Calculated properties

Crystal & Case & Functional & Remark & Reactive adsorption energy from the gas (negative if exothermic) [eV] \\
\hline
OH adsorbed on hydroxylated α-Al2O3(0001), with 5.1 terminal OH and 5.1 bridging OH per nm² & coverage 0.73 per nm², reacted: OH2 (with H from the surface, on Al) & RPBE-D3//r2SCAN+rVV10 & not checked against measurements; other products may be lower & -1.30 \\